Calculated properties

orthorhombic perovskite bismuth indate (100) (Pna2₁, orthorhombic), film 11.9 angstroms in thickness by r2SCAN+rVV10 → surface energy σ 1.12 J m⁻²
Fe₅Co₃Pd₂ (101) (P4/mmm, tetragonal), film 10.8 angstroms in thickness by HSE06 (remark: doubtful: it includes the strain energy of another functional's geometry) → surface energy σ 2.18 J m⁻²
ZnHfN₂ (112̄0) (P3m1, trigonal), film 9.7 angstroms in thickness by r²SCAN → surface energy σ 1.69 J m⁻²
Y3CuAl3Ge2 (P-62m), (10-10) surface, 18.1 Å film by r²SCAN (remark: doubtful: it includes the strain energy of another functional's geometry) → surface energy σ 1.15 J m⁻²
LaYInGa (110) (P4mm, tetragonal), film 7.8 angstroms in thickness by LDA (remark: doubtful: it includes the strain energy of another functional's geometry) → surface energy σ 1.12 J m⁻²
SrAuCuSi2 (I-4m2), (100) surface, 8.5 Å film by LDA (remark: doubtful: it includes the strain energy of another functional's geometry) → surface energy σ 1.19 J m⁻²
BaAl₂Ti₂O₈ (101̄1) (P3̄, trigonal), film 12.3 angstroms in thickness by r²SCAN → surface energy σ 0.85 J m⁻²
OsSi2 (Cmce), (110) surface, 9.5 Å film by PBEsol → surface energy σ 1.76 J m⁻²
AuIn₄Sb (112̄0) (R3̄m, rhombohedral), film 9.2 angstroms in thickness by r²SCAN → surface energy σ 0.45 J m⁻²
cubic V₄GaSe₈ (001), film 15.1 angstroms in thickness by r²SCAN → surface energy σ 0.30 J m⁻²
SrNiF₆ (112̄0) (R3̄m, rhombohedral), film 7.1 angstroms in thickness by r2SCAN-L (remark: doubtful: it includes the strain energy of another functional's geometry) → surface energy σ 0.27 J m⁻²
CaLa₂Ag₆ (101̄0) (P6/mmm, hexagonal), film 14.3 angstroms in thickness by HSE06 (remark: doubtful: it includes the strain energy of another functional's geometry) → surface energy σ 0.89 J m⁻²